Computed values

Q: What does DFT-PBEsol give for ordered Mg0.25Zn0.75S0.5Se0.5 (11-20) in P3m1 (d_slab = 9.8 Å)?
A: The electron affinity χ is 3.60 eV.

Q: What does revPBE+D3(BJ) give for Al1 Ga1 In1 P3 (010) in Cm (d_slab = 6.0 Å)?
A: The electron affinity χ is 4.77 eV.

Q: What does DFT-HSE06 give for ordered Si0.5Sn0.5 (100) in Pmm2 (10.7 Å film with H-terminated surfaces)?
A: The electron affinity χ is 3.39 eV.

Task: estimate the DFT-r2SCAN result for a (010)-oriented surface of Cu2GeSe3 (copper germanium selenide) in Cc (d_slab = 17.9 Å).
Answer: electron affinity χ 4.65 eV